DFT results

1. KNbCl6 in F-43m, +2.4% biaxial strain in the (001) plane: DFT-LDA (remark: without LO-TO splitting) highest zone-center phonon 378 cm⁻¹
2. rock-salt yttrium antimonide in Fm$\bar{3}$m, #225: MACE-MPA-0 (machine-learned potential) (remark: without LO-TO splitting) highest zone-center phonon 145 cm⁻¹
3. ordered GaTe$_{0.5}$Se$_{0.5}$ in P3m1, #156, (0001) in-plane biaxial strain of +1.6%, no out-of-plane cell relaxation: MACE-MPA-0+D3(BJ) (machine-learned potential) (remark: without LO-TO splitting) highest zone-center phonon 262 cm⁻¹
4. cubic ClCsO$_4$ in F$\bar{4}$3m, #216, (111) in-plane biaxial strain of +3.6%, no out-of-plane cell relaxation: revPBE (remark: without LO-TO splitting) highest zone-center phonon 997 cm⁻¹
5. CuPdSn in I4/mmm: GGA-PBEsol (remark: without LO-TO splitting) highest zone-center phonon 213 cm⁻¹
6. ordered AlP$_{0.5}$As$_{0.5}$ in P$\bar{4}$m2, #115: GFN1-xTB (tight binding) (remark: without LO-TO splitting) highest zone-center phonon 389 cm⁻¹
7. cubic antiperovskite INa$_3$O: GGA-PBE (remark: without LO-TO splitting) highest zone-center phonon 293 cm⁻¹
8. aluminum phosphate (AlPO$_4$) in I$\bar{4}$, #82, uniaxial strain ∥ [110]: +1.2%: GGA-PBEsol (remark: without LO-TO splitting) highest zone-center phonon 1097 cm⁻¹